formula  system  method  remark  result
non-crystalline HfO₂ with 6.7 surface OH groups per square nanometer  reaction O-H* + HfCl4 → O-HfCl3* + HCl at a full inhibitor layer of butyl(dimethylamino)dimethylsilane (bound by SiMe2(nBu)(NMe2) + H* → SiC6H15* + C2H7N; 2.5 per nm²), slab cell with a surface area of 1.19 nm²  optB88-vdW//r²SCAN+rVV10  not checked against measurements; one patch of a glass that a learned potential made; other bonds change too  ΔE, separated reactants → adsorbed products 0.25 eV
clean TiN(100)  reaction W(CO)6 → W(CO)5* + CO* at a full inhibitor layer of aniline (bound by aniline → C6H6N* + ½ H2; 4.5 per nm²), 1.78 nm² surface unit cell, gas-phase pressure of 10 Pa  transition-state theory on optB88-vdW//r²SCAN+rVV10  not checked against measurements; an unconfirmed saddle; with estimated vibrations  log10(k_rev/s⁻¹) at 250 °C 2.8
bare W(110)  reaction Al(iBu)3 → C12H26Al* + H* (by C-H scission; Al(iBu)3 = triisobutylaluminium) at a full inhibitor layer of aniline (bound by aniline → C6H6N* + ½ H2; 2.7 per nm²), 1.48 nm² cell  r²SCAN+rVV10  not checked against measurements  transition-state energy referenced to the reactants at infinite separation 0.31 eV; ΔE‡ (from the adsorbed state) 1.77 eV; increase in TS energy caused by the inhibitor, relative to the uninhibited surface, each at its best site 3.00 eV; ΔE, separated reactants → adsorbed products -0.58 eV
non-crystalline SiO₂ with 4.1 surface OH groups per square nanometer  reaction O-H* + Mo(MeCp)(CO)2(NO) → O-Mo(CO)2(NO)* + MeCpH (Mo(MeCp)(CO)2(NO) = dicarbonyl(methylcyclopentadienyl)(nitrosyl)molybdenum) at a full inhibitor layer of (dimethylamino)trimethylsilane (bound by SiMe3(NMe2) + H* → SiC3H9* + C2H7N; 2.8 per nm²), slab cell with a surface area of 1.45 nm²  rev-vdW-DF2//r²SCAN+rVV10  not checked against measurements; one patch of a glass that a learned potential made; the slab has a lower form  ΔE, separated reactants → adsorbed products 1.50 eV; reaction energy to the fully separated products, referenced to the separated reactants 1.27 eV
bare Ru(0001)  (2,4-dimethylpentadienyl)(ethylcyclopentadienyl)ruthenium adsorbed on a full inhibitor layer of ethanol (bound by EtOH → C2H5O* + ½ H2; 5.7 per nm²), less one molecule per cell,, 1.57 nm² cell  r²SCAN+rVV10  -  minimum distance between hydrogen atoms of the molecule and hydrogen atoms of the inhibitors 2.09 Å; precursor Ru height relative to the top of the undisturbed layer (highest heavy atom) 2.7 Å; net Bader charge of the adsorbed molecule 0.01 e
clean copper (111) surface  reaction [C7H5O2]* + HfCl4 → Cl* + [C7H5O2]HfCl3* at a full inhibitor layer of benzoic acid (bound by PhCOOH → C7H5O2* + ½ H2; 5.4 per nm²), less one molecule per cell,, slab cell with a surface area of 1.48 nm²  r²SCAN+rVV10  not checked against measurements; the top may be a constrained point on the way into the layer  transition-state energy referenced to the reactants at infinite separation 0.64 eV
amorphous Si3N4 with 4.3 NH2 and 4.3 NH per nm²  reaction [C8H17O3P]H* + Ru(EtCp)2 → [C8H17O3P]Ru(EtCp)* + EtCpH (Ru(EtCp)2 = bis(ethylcyclopentadienyl)ruthenium) at a full inhibitor layer of octylphosphonic acid (bound by OctPO3H2 + NH2* → PC8H18O3* + NH3; 4.3 per nm²), less one molecule per cell,, 1.16 nm² cell, gas at 10 Pa  transition-state theory on optB88-vdW//r²SCAN+rVV10  not checked against measurements; from a constrained structure, not a true saddle; its edge-sharing tetrahedra may be unusually reactive; one patch of a glass that a learned potential made; the reference layer relaxed to a lower form; the slab has a lower form; with estimated vibrations  Arrhenius activation energy at 250 °C, relative to the adsorbed state 1.67 eV; log10 of the surface reaction rate constant relative to the adsorbed state, k in s⁻¹, T = 250 °C -3.1; log10(k_rev/s⁻¹) at 250 °C 10.4; base-10 logarithm of the per-site forward rate in s⁻¹ at 250 °C, assuming no reverse reaction -10.1